Calculated properties

Task: estimate the optB88-vdW result for 1T-platinum disulfide (at the lattice parameters of PtSe$_2$).
Answer: lowest zone-centre optic mode frequency (negative when imaginary) 250.2 cm-1